DFT results

A sheet of Hf2ZrTiTe8 in C2/m (1 layer) was studied in r2SCAN+D3(BJ) (remark: doubtful), where its vacuum work function equals 4.88 eV.